DFT results

Ti3Pt5 [P4/mmm, tetragonal], (110) facet, 4.7 Å film
functional: SevenNet-0 (machine-learned potential)
surface energy: 0.99 J/m²

FePt3 [P6_3/mmc, hexagonal], (10-11) facet, 9.7 Å film
functional: r2SCAN
surface energy: 1.97 J/m²

Sr2Pt2InSn3 [Cm], (010) surface, 11.1 Å film
functional: r2SCAN+SOC
remark: doubtful: it includes the strain energy of another functional's geometry
surface energy: 0.92 J/m²

SrInClBr2 [P21/m], (010) surface, 7.1 Å film
functional: PET-OMAD-S (machine-learned potential)
surface energy: 0.21 J/m²

Ta3Au [P4/mmm], (110) surface, 7.1 Å film
functional: r2SCAN
surface energy: 2.28 J/m²

Sn4S5 [I4/m, tetragonal], (001) facet, 5.5 Å film
functional: PET-OMAD-S (machine-learned potential)
surface energy: 0.18 J/m²

AgGaSTe [Cc, monoclinic], (010) facet, 8.4 Å film
functional: r2SCAN
surface energy: 0.33 J/m²

Co3CuAl4 [P4/mmm, tetragonal], (110) facet, 10.0 Å film
functional: MACE-MPA-0 (machine-learned potential)
surface energy: 1.78 J/m²

Nb8Pd [Fmmm], (001) surface, 20.6 Å film
functional: HSE06
remark: doubtful: it includes the strain energy of another functional's geometry
surface energy: 2.67 J/m²

strontium metatantalate [P-31m, trigonal], (10-11) facet, 10.4 Å film
functional: MACE-MPA-0 (machine-learned potential)
surface energy: 0.68 J/m²

Pt [P63/mmc], (10-11) surface, 8.6 Å film
functional: PET-MAD-S 1.6 (machine-learned potential)
surface energy: 1.54 J/m²
measured: Pt (Fm-3m): mean surface energy 2.28 J/m² (solid at melting point)

MgLa2Co2 [Immm, orthorhombic], (010) facet, 11.4 Å film
functional: LDA
remark: doubtful: it includes the strain energy of another functional's geometry
surface energy: 0.97 J/m²

Mg2TiAu3 [P4/mmm, tetragonal], (101) facet, 6.0 Å film
functional: r2SCAN+D3(BJ)-ATM
remark: doubtful: it includes the strain energy of another functional's geometry
surface energy: 1.44 J/m²

MgCuInTe3 [Cm], (010) surface, 6.6 Å film
functional: MS0
remark: doubtful: it includes the strain energy of another functional's geometry
surface energy: 0.36 J/m²

KTcO3 [P2_1/m, monoclinic], (001) facet, 19.6 Å film
functional: BEEF-vdW
remark: doubtful: it includes the strain energy of another functional's geometry
surface energy: 0.15 J/m²

CaTiSb2 [R3m, rhombohedral], (11-20) facet, 8.1 Å film
functional: r2SCAN
surface energy: 0.73 J/m²